Calculated properties

Compound	Functional	Remark	Result
Ir(111)/BaF<sub>2</sub>(111)	r2SCAN+rVV10 with HSE06 band edges	-	barrier height Φ<sub>Bn</sub> 4.28 eV
Cmcm BaPd(010) deposited on P-6m2 GaSe(0001)	r2SCAN+rVV10 with HSE06 band edges	this method failed a lab check: a barrier's change between two metals on one substrate	barrier height Φ<sub>Bn</sub> 0.03 eV; barrier height Φ<sub>Bp</sub> 1.75 eV
P6<sub>3</sub>/mmc Ti<sub>2</sub>AlC(0001) deposited on R-3m Ba<sub>3</sub>P<sub>2</sub>O<sub>8</sub>(0001)	r2SCAN+rVV10 with HSE06 band edges	this method failed a lab check: a barrier's change between two metals on one substrate	barrier height Φ<sub>Bn</sub> 0.84 eV; barrier height Φ<sub>Bp</sub> 6.22 eV
Pm-3m BaMoO<sub>3</sub>(111) deposited on Cm AlGa<sub>3</sub>N<sub>4</sub>(010) [wurtzite (11-20)]	r2SCAN+rVV10 with HSE06 band edges	this method failed a lab check: a barrier's change between two metals on one substrate	barrier height Φ<sub>Bn</sub> 1.21 eV; barrier height Φ<sub>Bp</sub> 2.52 eV
ErPt<sub>3</sub> on top of AlGaN<sub>2</sub>(0001)	r2SCAN with HSE06 band edges	this method failed its lab check; 4f levels left out	barrier height Φ<sub>Bn</sub> 1.92 eV; barrier height Φ<sub>Bp</sub> 2.27 eV
CuS on top of AlN(0001)	r2SCAN with HSE06 band edges	this method failed its lab check	barrier height Φ<sub>Bn</sub> 2.36 eV; barrier height Φ<sub>Bp</sub> 3.25 eV
Pm-3m TiTc(110) deposited on C2/m BaBiO<sub>3</sub>(111)	r2SCAN+rVV10 with HSE06 band edges	this method failed a lab check: a barrier's change between two metals on one substrate	barrier height Φ<sub>Bn</sub> -0.39 eV; barrier height Φ<sub>Bp</sub> 0.98 eV
Sc(0001)–ML WSe<sub>2</sub> interface	r2SCAN+rVV10 with HSE06 band edges	this method failed a lab check: a barrier's change between two contacts, against spectra	barrier height Φ<sub>Bn</sub> 0.54 eV; barrier height Φ<sub>Bp</sub> 1.21 eV
Mg3La on 3C-SiC(110)	r2SCAN with HSE06 band edges	this method failed its lab check	barrier height Φ<sub>Bn</sub> 0.86 eV; barrier height Φ<sub>Bp</sub> 1.36 eV
Mg on SiGe(110)	r2SCAN with HSE06 band edges	-	barrier height Φ<sub>Bn</sub> 0.63 eV; barrier height Φ<sub>Bp</sub> 0.41 eV
NbB<sub>2</sub> on top of BeTe(001)	r2SCAN with HSE06 band edges	this method failed a lab check: a barrier's change between two contacts on one III–V crystal; this method failed a lab check: a barrier's change between two nitrides or other such compounds on Si or Ge	barrier height Φ<sub>Bn</sub> 1.82 eV; barrier height Φ<sub>Bp</sub> 0.59 eV
MgY on top of GaN(000-1)	r2SCAN with HSE06 band edges	this method failed its lab check	barrier height Φ<sub>Bn</sub> 0.48 eV; barrier height Φ<sub>Bp</sub> 2.67 eV
P-6m2 TaN(10-10) on P-421m AgYTe2(001)	r2SCAN+rVV10 with HSE06 band edges	this method failed a lab check: a barrier's change between two metals on one substrate	barrier height Φ<sub>Bn</sub> 1.24 eV; barrier height Φ<sub>Bp</sub> 0.20 eV
P6<sub>3</sub>/mmc MnSb(10-11) deposited on I4/mmm Nd<sub>2</sub>O<sub>2</sub>Te(101)	r2SCAN+rVV10 with HSE06 band edges	this method failed a lab check: a barrier's change between two metals on one substrate; 4f levels left out	barrier height Φ<sub>Bn</sub> 0.54 eV; barrier height Φ<sub>Bp</sub> 1.64 eV
amorphous B<sub>0.9</sub>Nb<sub>0.1</sub>O<sub>1.6</sub> deposited on GaN	r2SCAN with hybrid band edges	a learned potential made the glass; this method failed a lab check: barrier for electrons	conduction-band offset ΔE<sub>c</sub> (B<sub>0.9</sub>Nb<sub>0.1</sub>O<sub>1.6</sub> relative to GaN) 2.529 eV
I-43d Cu<sub>15</sub>Si<sub>4</sub>(110) deposited on Fm-3m Na<sub>2</sub>S(110)	r2SCAN+rVV10 with HSE06 band edges	this method failed a lab check: a barrier's change between two metals on one substrate	barrier height Φ<sub>Bn</sub> 0.76 eV; barrier height Φ<sub>Bp</sub> 2.83 eV